First-principles data

amorphous InGaZnO4, H atom (of a hydroxyl; nearest O at 1.046 and 1.56 Å; its O has Ga at 1.86 Å (which has 4 O), Ga at 1.91 Å (4 O)) at an O vacancy holding two H (charge +2; as one H on metal and a hydroxyl; the missing O was bonded to 1 In, 1 Ga and 1 Zn; nearest metals Zn at 1.9 Å, Ga at 2.0 Å, In at 2.5 Å, Ga at 2.7 Å and Ga at 3.1 Å) by r2SCAN meta-GGA (remark: such values missed their lab check, which had only other elements; a learned potential made the glass) => ²H QCC (C_Q) 0.113 MHz, asymmetry parameter η of the electric field gradient tensor 0.17